[DFT-PBEsol] ordered Sn0.5Ge0.5Ti2O6 [C2, no. 5]: cell volume per atom = 18 Å³/atom
[GFN1-xTB (tight binding)] ordered Ge0.25Si0.75C [Pmm2, no. 25]: cell volume per atom = 12 Å³/atom